Simulation summary

With HSE06+D3, we obtain for CClF<sub>3</sub> (Cmc2<sub>1</sub>) a formation energy of -1.55 eV/atom.
Calculations on Pt<sub>2</sub>Se<sub>3</sub> (R-3m) with optB86b-vdW yield a formation energy of -0.34 eV/atom.
Calculations on AgZn<sub>2</sub>InPo<sub>4</sub> (I-42m) with r²SCAN yield a formation energy of -0.25 eV/atom.
With r2SCAN+D4, we obtain for BiAs (R3m) a formation energy of -0.04 eV/atom.
Calculations on La<sub>2</sub>YC<sub>6</sub> (C2/m) with optB86b-vdW yield a formation energy of -0.27 eV/atom.
Calculations on Cu2SiTe3 (Cmc21) with r2SCAN+rVV10 yield a formation energy of -0.08 eV/atom.
Calculations on NaTi<sub>2</sub>N<sub>3</sub> (P-3m1) with r²SCAN yield a formation energy of -1.50 eV/atom.
Calculations on Sr<sub>4</sub>NiZn<sub>3</sub> (Pm) with r²SCAN yield a formation energy of -0.15 eV/atom.
Calculations on Fe<sub>7</sub>GaAl<sub>4</sub> (Cm) with r²SCAN yield a formation energy of -0.16 eV/atom.
Calculations on Co<sub>7</sub>NiSi<sub>16</sub> (Fm-3m) with r²SCAN yield a formation energy of -0.41 eV/atom.
Calculations on LiMnTiO<sub>4</sub> (C2/c) with r2SCAN+U yield a formation energy of -2.64 eV/atom.
Calculations on Co<sub>3</sub>V<sub>2</sub>O<sub>8</sub> (Cmce) with r²SCAN yield a formation energy of -1.95 eV/atom.
With r²SCAN, we obtain for NaMgBO<sub>3</sub> (C2/c) a formation energy of -2.62 eV/atom.
With r²SCAN, we obtain for CaPt<sub>2</sub>Zn<sub>4</sub> (P4<sub>2</sub>/mnm) a formation energy of -0.65 eV/atom.
With r²SCAN, we obtain for hexagonal perovskite BaNiO3 a formation energy of -1.96 eV/atom.
Calculations on Na<sub>4</sub>Cu<sub>3</sub>FeO<sub>8</sub> (P-1) with r2SCAN+U yield a formation energy of -1.27 eV/atom.
Calculations on delafossite-type CuTaN<sub>2</sub> with r²SCAN yield a formation energy of -0.70 eV/atom.
Calculations on MgIn<sub>2</sub>SnN<sub>4</sub> (I-42m) with r²SCAN yield a formation energy of -0.28 eV/atom.
With r²SCAN, we obtain for Mn<sub>3</sub>O<sub>5</sub>(OH) (Pnma) a formation energy of -1.88 eV/atom.
With r²SCAN, we obtain for Ta<sub>3</sub>Zn (Fm-3m) a formation energy of 0.14 eV/atom.
Calculations on Bi<sub>2</sub>O<sub>2</sub>(C<sub>4</sub>O<sub>4</sub>) (C2/m) with rev-vdW-DF2 yield a formation energy of -0.86 eV/atom.
Calculations on Y<sub>2</sub>Ge (Cmcm) with PBEsol yield a formation energy of -0.71 eV/atom.
Calculations on CaGa (Cmcm) with optB86b-vdW yield a formation energy of -0.52 eV/atom.
With r²SCAN, we obtain for TiWSe (P4/nmm) a formation energy of -0.74 eV/atom.